Simulation summary

DFT (r2SCAN) predicts that F-43m 3C-SiC with O impurities filling 3.12% of the C sites (N_O = 1.5×10²¹ cm⁻³) (periodic array of neutral dopants, at the undoped r2SCAN lattice, site symmetry 3m, no spin-orbit coupling) (remark: not checked against measurements; another form is close in energy, and other methods may prefer it) has a doping-induced valence band edge shift (aligned at the host cores) of -0.129 eV, a Bloch character retained by the valence band edge of 95 %, a projection of the VBM state onto O of 0.8 %, an energy shift of the bottom of the conduction band on doping, with the cores of the host atoms lined up of -0.122 eV, a spectral weight retained by the conduction band edge of 96 % and a percentage contribution of oxygen to the conduction band minimum (CBM) of 1.5 %.
TASK on r²SCAN geometries gives anatase TiO₂ (I41/amd) doped with Hf on 3.12% of the Ti sites (9.1×10²⁰ cm⁻³) (periodic array of neutral dopants, at the undoped r2SCAN lattice, no spin-orbit coupling) (remark: not checked against measurements) a doping-induced valence band edge shift (aligned at the host cores) of -0.010 eV, a Bloch character retained by the valence band edge of 99 %, a projection of the VBM state onto Hf of 0.2 %, an energy shift of the bottom of the conduction band on doping, with the cores of the host atoms lined up of 0.028 eV, a spectral weight retained by the conduction band edge of 97 % and a percentage contribution of hafnium to the conduction band minimum (CBM) of 0.4 %.
DFT (r2SCAN) gives sulfur-doped GaP (F-43m) with a dopant concentration of 7.7×10²⁰ atoms/cm³ (3.12% of the phosphorus replaced) (periodic array of neutral dopants, at the undoped r2SCAN lattice, no spin-orbit coupling) (remark: not checked against measurements) a doping-induced valence band edge shift (aligned at the host cores) of -0.069 eV, a Bloch character retained by the valence band edge of 98 %, a projection of the VBM state onto S of 1.4 %, an energy shift of the bottom of the conduction band on doping, with the cores of the host atoms lined up of -0.064 eV, a spectral weight retained by the conduction band edge of 86 % and a percentage contribution of sulfur to the conduction band minimum (CBM) of 4.1 %.
DFT (r2SCAN) predicts that 4H-SiC (P63mc) at a substitutional S doping level of 7.6×10²⁰/cm³ (1.56% of C lattice sites) (periodic array of neutral dopants, site beside 4 Si (hexagonal), at the undoped r2SCAN lattice, site symmetry m, no spin-orbit coupling) (remark: not checked against measurements; another form is close in energy, and other methods may prefer it) has a doping-induced valence band edge shift (aligned at the host cores) of -0.028 eV, a Bloch character retained by the valence band edge of 97 %, a projection of the VBM state onto S of 1.3 %, an energy shift of the bottom of the conduction band on doping, with the cores of the host atoms lined up of -0.041 eV, a spectral weight retained by the conduction band edge of 75 % and a percentage contribution of sulfur to the conduction band minimum (CBM) of 1.8 %.
LAK on r²SCAN+rVV10 geometries predicts that 2H-MoTe₂:O (P63/mmc, 6.25% Te-site substitution, [O] = 1.6×10²¹ cm⁻³) (bulk layered crystal, periodic array of neutral dopants, at the undoped r2SCAN+rVV10 lattice, no spin-orbit coupling) (remark: not checked against measurements) has a doping-induced valence band edge shift (aligned at the host cores) of 0.327 eV, a Bloch character retained by the valence band edge of 61 %, a projection of the VBM state onto O of 12 %, an energy shift of the bottom of the conduction band on doping, with the cores of the host atoms lined up of 0.120 eV, a spectral weight retained by the conduction band edge of 71 % and a percentage contribution of oxygen to the conduction band minimum (CBM) of 0.9 %.
DFT (r2SCAN) predicts that hafnium-doped GaAs (F-43m) with a dopant concentration of 6.9×10²⁰ atoms/cm³ (3.12% of the gallium replaced) (periodic array of neutral dopants, at the undoped r2SCAN lattice, no spin-orbit coupling) (remark: not checked against measurements; dopant states pin the Fermi level, so the carrier count is an estimate) has a doping-induced valence band edge shift (aligned at the host cores) of -0.112 eV, a Bloch character retained by the valence band edge of 94 %, a projection of the VBM state onto Hf of 3.0 %, a minority-minus-majority spin splitting of the valence band maximum (VBM) of 0.009 eV, an energy shift of the bottom of the conduction band on doping, with the cores of the host atoms lined up of 0.036 eV and a spectral weight retained by the conduction band edge of 92 %.
TASK on r²SCAN geometries predicts that MgZnO₂ (Pmc2₁) with 3.12% Zr on the Mg site, 6.6×10²⁰ Zr atoms/cm³ (ordered alloy, periodic array of neutral dopants, at the undoped r2SCAN lattice, no spin-orbit coupling) (remark: not checked against measurements) has a doping-induced valence band edge shift (aligned at the host cores) of -0.008 eV, a Bloch character retained by the valence band edge of 90 %, a projection of the VBM state onto Zr of 0.0 %, an energy shift of the bottom of the conduction band on doping, with the cores of the host atoms lined up of -0.151 eV, a spectral weight retained by the conduction band edge of 98 % and a percentage contribution of zirconium to the conduction band minimum (CBM) of 1.0 %.
TASK on r²SCAN geometries predicts that AlAs (F-43m) with Zn on 6.25% of the Al sites (1.4×10²¹ cm⁻³) (periodic array of neutral dopants, at the undoped r2SCAN lattice, no spin-orbit coupling) (remark: not checked against measurements) has a doping-induced valence band edge shift (aligned at the host cores) of 0.191 eV, a Bloch character retained by the valence band edge of 91 %, a projection of the VBM state onto Zn of 4.8 %, an energy shift of the bottom of the conduction band on doping, with the cores of the host atoms lined up of 0.130 eV, a spectral weight retained by the conduction band edge of 99 % and a percentage contribution of zinc to the conduction band minimum (CBM) of 2.7 %.
DFT (r2SCAN) predicts that ZnO (P63mc) with P on 6.25% of the Zn sites (2.6×10²¹ cm⁻³) (periodic array of neutral dopants, at the undoped r2SCAN lattice, site symmetry m, no spin-orbit coupling) (remark: not checked against measurements) has a doping-induced valence band edge shift (aligned at the host cores) of -0.035 eV, a Bloch character retained by the valence band edge of 63 %, a projection of the VBM state onto P of 0.5 %, an energy shift of the bottom of the conduction band on doping, with the cores of the host atoms lined up of 0.564 eV, a spectral weight retained by the conduction band edge of 67 % and a percentage contribution of phosphorus to the conduction band minimum (CBM) of 12 %.
LAK on r²SCAN geometries predicts that tellurium-doped AlSb (F-43m) with a dopant concentration of 2.7×10²⁰ atoms/cm³ (1.56% of the antimony replaced) (periodic array of neutral dopants, at the undoped r2SCAN+rVV10 lattice, no spin-orbit coupling) (remark: not checked against measurements) has a doping-induced valence band edge shift (aligned at the host cores) of -0.025 eV, a Bloch character retained by the valence band edge of 99 %, a projection of the VBM state onto Te of 0.5 %, an energy shift of the bottom of the conduction band on doping, with the cores of the host atoms lined up of -0.033 eV, a spectral weight retained by the conduction band edge of 95 % and a percentage contribution of tellurium to the conduction band minimum (CBM) of 3.1 %.
DFT (r2SCAN) gives substitutionally Si-doped Zn₂SnO₄ (P₄₁₂₂) (12.5% of Zn sites, 3.1×10²¹ cm⁻³) (periodic array of neutral dopants, site beside 4 O, at the undoped r2SCAN lattice, site symmetry 1, no spin-orbit coupling) (remark: not checked against measurements; the host is distorted throughout the cell) a doping-induced valence band edge shift (aligned at the host cores) of -0.051 eV, a Bloch character retained by the valence band edge of 62 % and a projection of the VBM state onto Si of 0.1 %.
DFT (r2SCAN) predicts that MgZnO2 (Pmc21) with Ga on 6.25% of the Zn sites (1.3×10²¹ cm⁻³) (ordered alloy, periodic array of neutral dopants, at the undoped r2SCAN lattice, no spin-orbit coupling) (remark: not checked against measurements) has a doping-induced valence band edge shift (aligned at the host cores) of -0.039 eV, a Bloch character retained by the valence band edge of 91 %, a projection of the VBM state onto Ga of 0.1 %, an energy shift of the bottom of the conduction band on doping, with the cores of the host atoms lined up of -0.120 eV, a spectral weight retained by the conduction band edge of 99 % and a percentage contribution of gallium to the conduction band minimum (CBM) of 3.8 %.
LAK on r²SCAN geometries gives InGaZnO4 (R3m) with Ge on 4% of the Zn sites (4.9×10²⁰ cm⁻³) (crystal with Ga and Zn in separate layers, periodic array of neutral dopants, at the undoped r2SCAN lattice, no spin-orbit coupling) (remark: not checked against measurements) a doping-induced valence band edge shift (aligned at the host cores) of -0.022 eV, a Bloch character retained by the valence band edge of 85 %, a projection of the VBM state onto Ge of 0.0 %, an energy shift of the bottom of the conduction band on doping, with the cores of the host atoms lined up of -0.067 eV, a spectral weight retained by the conduction band edge of 98 % and a percentage contribution of germanium to the conduction band minimum (CBM) of 0.9 %.
DFT (r2SCAN) predicts that Zn₂SnO₄ (P₄₁₂₂) doped with Sb on 3.12% of the Zn sites (7.7×10²⁰ cm⁻³) (periodic array of neutral dopants, site beside 4 O, at the undoped r2SCAN lattice, site symmetry 2, no spin-orbit coupling) (remark: not checked against measurements) has a doping-induced valence band edge shift (aligned at the host cores) of -0.029 eV, a Bloch character retained by the valence band edge of 97 %, a projection of the VBM state onto Sb of 0.0 %, an energy shift of the bottom of the conduction band on doping, with the cores of the host atoms lined up of 0.303 eV, a spectral weight retained by the conduction band edge of 72 % and a percentage contribution of antimony to the conduction band minimum (CBM) of 7.3 %.
LAK on r²SCAN geometries gives sulfur-doped AlSb (F-43m) with a dopant concentration of 2.7×10²⁰ atoms/cm³ (1.56% of the antimony replaced) (periodic array of neutral dopants, at the undoped r2SCAN+rVV10 lattice, no spin-orbit coupling) (remark: not checked against measurements; its carriers are neither clearly free nor bound) a doping-induced valence band edge shift (aligned at the host cores) of -0.023 eV, a Bloch character retained by the valence band edge of 97 % and a projection of the VBM state onto S of 0.2 %.
TASK on r²SCAN geometries predicts that InP (F-43m) with Y on 1.56% of the In sites (3.1×10²⁰ cm⁻³) (periodic array of neutral dopants, at the undoped r2SCAN+rVV10 lattice, no spin-orbit coupling) (remark: not checked against measurements) has a doping-induced valence band edge shift (aligned at the host cores) of -0.028 eV, a Bloch character retained by the valence band edge of 98 %, a projection of the VBM state onto Y of 0.8 %, an energy shift of the bottom of the conduction band on doping, with the cores of the host atoms lined up of 0.025 eV, a spectral weight retained by the conduction band edge of 97 % and a percentage contribution of yttrium to the conduction band minimum (CBM) of 0.1 %.
HSE06 on r²SCAN geometries predicts that Si3Ge (P-4m2) with Pb on 6.25% of the Ge sites (7.5×10²⁰ cm⁻³) (ordered alloy, periodic array of neutral dopants, at the undoped r2SCAN lattice, no spin-orbit coupling) (remark: not checked against measurements) has a doping-induced valence band edge shift (aligned at the host cores) of 0.049 eV, a Bloch character retained by the valence band edge of 97 %, a projection of the VBM state onto Pb of 3.8 %, an energy shift of the bottom of the conduction band on doping, with the cores of the host atoms lined up of -0.051 eV, a spectral weight retained by the conduction band edge of 97 % and a percentage contribution of lead to the conduction band minimum (CBM) of 5.4 %.
TASK on r²SCAN geometries predicts that 4H-SiC (P63mc) at a substitutional Bi doping level of 3.8×10²⁰/cm³ (0.781% of Si lattice sites) (periodic array of neutral dopants, site beside 4 C (quasi-cubic), at the undoped r2SCAN lattice, site symmetry 3m, no spin-orbit coupling) (remark: not checked against measurements; another form is close in energy, and other methods may prefer it) has a doping-induced valence band edge shift (aligned at the host cores) of -0.004 eV, a Bloch character retained by the valence band edge of 98 %, a projection of the VBM state onto Bi of 0.5 %, a minority-minus-majority spin splitting of the valence band maximum (VBM) of 0.009 eV, an energy shift of the bottom of the conduction band on doping, with the cores of the host atoms lined up of 0.001 eV and a spectral weight retained by the conduction band edge of 84 %.
HSE06 on r²SCAN geometries predicts that rutile GeO₂ (P42/mnm) doped with Ce on 4.17% of the Ge sites (1.5×10²¹ cm⁻³) (periodic array of neutral dopants, at the undoped r2SCAN lattice, site symmetry mmm, no spin-orbit coupling) (remark: not checked against measurements; another form is close in energy, and other methods may prefer it) has a doping-induced valence band edge shift (aligned at the host cores) of 0.015 eV, a Bloch character retained by the valence band edge of 95 %, a projection of the VBM state onto Ce of 0.0 %, an energy shift of the bottom of the conduction band on doping, with the cores of the host atoms lined up of 0.275 eV, a spectral weight retained by the conduction band edge of 89 % and a percentage contribution of cerium to the conduction band minimum (CBM) of 0.2 %.
HSE06 on r²SCAN geometries predicts that InGaZnO4 (R3m) with Ce on 11.1% of the Zn sites (1.4×10²¹ cm⁻³) (crystal with Ga and Zn in separate layers, periodic array of neutral dopants, at the undoped r2SCAN lattice, no spin-orbit coupling) (remark: not checked against measurements) has a doping-induced valence band edge shift (aligned at the host cores) of -0.173 eV, a Bloch character retained by the valence band edge of 73 %, a projection of the VBM state onto Ce of 0.4 %, an energy shift of the bottom of the conduction band on doping, with the cores of the host atoms lined up of -0.107 eV, a spectral weight retained by the conduction band edge of 91 % and a percentage contribution of cerium to the conduction band minimum (CBM) of 2.7 %.
DFT (r2SCAN) gives nitrogen-doped InSb (F-43m) with a dopant concentration of 9.0×10²⁰ atoms/cm³ (6.25% of the antimony replaced) (periodic array of neutral dopants, at the undoped r2SCAN+rVV10 lattice, no spin-orbit coupling) (remark: not checked against measurements; the doped cell's gap is inverted; the doped cell is a semimetal) a doping-induced valence band edge shift (aligned at the host cores) of -0.081 eV, a Bloch character retained by the valence band edge of 85 %, a projection of the VBM state onto N of 2.2 %, an energy shift of the bottom of the conduction band on doping, with the cores of the host atoms lined up of -0.793 eV, a spectral weight retained by the conduction band edge of 68 % and a percentage contribution of nitrogen to the conduction band minimum (CBM) of 4.2 %.
LAK on r²SCAN geometries predicts that BP (space group F-43m) doped with Be to 1.3×10²¹ cm⁻³ (3.12% substitution of B) (periodic array of neutral dopants, at the undoped r2SCAN lattice, no spin-orbit coupling) (remark: not checked against measurements) has a doping-induced valence band edge shift (aligned at the host cores) of 0.171 eV, a Bloch character retained by the valence band edge of 94 %, a projection of the VBM state onto Be of 3.1 %, an energy shift of the bottom of the conduction band on doping, with the cores of the host atoms lined up of 0.094 eV, a spectral weight retained by the conduction band edge of 98 % and a percentage contribution of beryllium to the conduction band minimum (CBM) of 0.7 %.
HSE06 on r²SCAN geometries gives wurtzite-phase CdSe (P6_3mc) with an Cl concentration of 4.9×10²⁰ cm⁻³ (2.78% of the Se sites) (periodic array of neutral dopants, at the undoped r2SCAN+rVV10 lattice, no spin-orbit coupling) (remark: not checked against measurements) a doping-induced valence band edge shift (aligned at the host cores) of -0.041 eV, a Bloch character retained by the valence band edge of 94 %, a projection of the VBM state onto Cl of 0.2 %, an energy shift of the bottom of the conduction band on doping, with the cores of the host atoms lined up of -0.109 eV, a spectral weight retained by the conduction band edge of 99 % and a percentage contribution of chlorine to the conduction band minimum (CBM) of 0.9 %.
TASK on r²SCAN geometries gives the P6₃mc phase of GaN with 1.39% of its nitrogen atoms replaced by bismuth (6.1×10²⁰ cm⁻³) (periodic array of neutral dopants, at the undoped r2SCAN lattice, no spin-orbit coupling) (remark: not checked against measurements) a doping-induced valence band edge shift (aligned at the host cores) of -0.096 eV, a Bloch character retained by the valence band edge of 86 %, a projection of the VBM state onto Bi of 0.9 %, an energy shift of the bottom of the conduction band on doping, with the cores of the host atoms lined up of 0.003 eV, a spectral weight retained by the conduction band edge of 95 % and a percentage contribution of bismuth to the conduction band minimum (CBM) of 0.5 %.
HSE06 on r²SCAN geometries gives selenium-doped BAs (F-43m) with a dopant concentration of 5.7×10²⁰ atoms/cm³ (1.56% of the arsenic replaced) (periodic array of neutral dopants, at the undoped r2SCAN lattice, no spin-orbit coupling) (remark: not checked against measurements) a doping-induced valence band edge shift (aligned at the host cores) of -0.035 eV, a Bloch character retained by the valence band edge of 99 %, a projection of the VBM state onto Se of 0.6 %, an energy shift of the bottom of the conduction band on doping, with the cores of the host atoms lined up of -0.075 eV, a spectral weight retained by the conduction band edge of 97 % and a percentage contribution of selenium to the conduction band minimum (CBM) of 2.9 %.
LAK on r²SCAN geometries gives cadmium-doped AlSb (F-43m) with a dopant concentration of 5.4×10²⁰ atoms/cm³ (3.12% of the aluminum replaced) (periodic array of neutral dopants, at the undoped r2SCAN+rVV10 lattice, no spin-orbit coupling) (remark: not checked against measurements) a doping-induced valence band edge shift (aligned at the host cores) of 0.121 eV, a Bloch character retained by the valence band edge of 90 %, a projection of the VBM state onto Cd of 2.9 %, an energy shift of the bottom of the conduction band on doping, with the cores of the host atoms lined up of 0.046 eV, a spectral weight retained by the conduction band edge of 98 % and a percentage contribution of cadmium to the conduction band minimum (CBM) of 0.8 %.
LAK on r²SCAN geometries gives ZnO:Bi (P63mc, [Bi] = 2.6×10²¹ cm⁻³, 6.25% of Zn sites) (periodic array of neutral dopants, at the undoped r2SCAN lattice, no spin-orbit coupling) (remark: not checked against measurements) a doping-induced valence band edge shift (aligned at the host cores) of 0.055 eV, a Bloch character retained by the valence band edge of 76 %, a projection of the VBM state onto Bi of 0.0 %, an energy shift of the bottom of the conduction band on doping, with the cores of the host atoms lined up of 0.643 eV, a spectral weight retained by the conduction band edge of 63 % and a percentage contribution of bismuth to the conduction band minimum (CBM) of 9.3 %.
LAK on r²SCAN geometries predicts that AlSb (F-43m) with Te on 6.25% of the Sb sites (1.1×10²¹ cm⁻³) (periodic array of neutral dopants, at the undoped r2SCAN+rVV10 lattice, no spin-orbit coupling) (remark: not checked against measurements) has a doping-induced valence band edge shift (aligned at the host cores) of -0.109 eV, a Bloch character retained by the valence band edge of 97 %, a projection of the VBM state onto Te of 2.6 %, an energy shift of the bottom of the conduction band on doping, with the cores of the host atoms lined up of -0.085 eV, a spectral weight retained by the conduction band edge of 93 % and a percentage contribution of tellurium to the conduction band minimum (CBM) of 6.6 %.
HSE06 on r²SCAN geometries predicts that mercury-doped GaAs (F-43m) with a dopant concentration of 6.9×10²⁰ atoms/cm³ (3.12% of the gallium replaced) (periodic array of neutral dopants, at the undoped r2SCAN lattice, no spin-orbit coupling) (remark: not checked against measurements) has a doping-induced valence band edge shift (aligned at the host cores) of 0.166 eV, a Bloch character retained by the valence band edge of 90 %, a projection of the VBM state onto Hg of 4.3 %, an energy shift of the bottom of the conduction band on doping, with the cores of the host atoms lined up of 0.041 eV, a spectral weight retained by the conduction band edge of 97 % and a percentage contribution of mercury to the conduction band minimum (CBM) of 0.4 %.
DFT (r2SCAN) gives hydrogen-doped In₂O₃ (Ia-3) containing 4.8×10²⁰ cm⁻³ of substitutional H_O (1.04% of that sublattice) (periodic array of neutral dopants, at the undoped r2SCAN lattice, no spin-orbit coupling) (remark: not checked against measurements) a doping-induced valence band edge shift (aligned at the host cores) of -0.011 eV, a Bloch character retained by the valence band edge of 97 %, a projection of the VBM state onto H of 0.0 %, an energy shift of the bottom of the conduction band on doping, with the cores of the host atoms lined up of 0.106 eV, a spectral weight retained by the conduction band edge of 95 % and a percentage contribution of hydrogen to the conduction band minimum (CBM) of 1.4 %.
LAK on r²SCAN geometries gives F-43m 3C-SiC with Be impurities filling 3.12% of the Si sites (N_Be = 1.5×10²¹ cm⁻³) (periodic array of neutral dopants, at the undoped r2SCAN lattice, site symmetry 3m, no spin-orbit coupling) (remark: not checked against measurements; another form is close in energy, and other methods may prefer it) a doping-induced valence band edge shift (aligned at the host cores) of 0.112 eV, a Bloch character retained by the valence band edge of 82 %, a projection of the VBM state onto Be of 3.0 %, a minority-minus-majority spin splitting of the valence band maximum (VBM) of -0.075 eV, an energy shift of the bottom of the conduction band on doping, with the cores of the host atoms lined up of 0.145 eV and a spectral weight retained by the conduction band edge of 99 %.
DFT (r2SCAN) gives MgZnO2 (Pmc21) with Ga on 6.25% of the Mg sites (1.3×10²¹ cm⁻³) (ordered alloy, periodic array of neutral dopants, at the undoped r2SCAN lattice, no spin-orbit coupling) (remark: not checked against measurements) a doping-induced valence band edge shift (aligned at the host cores) of -0.042 eV, a Bloch character retained by the valence band edge of 97 %, a projection of the VBM state onto Ga of 0.2 %, an energy shift of the bottom of the conduction band on doping, with the cores of the host atoms lined up of -0.173 eV, a spectral weight retained by the conduction band edge of 97 % and a percentage contribution of gallium to the conduction band minimum (CBM) of 3.8 %.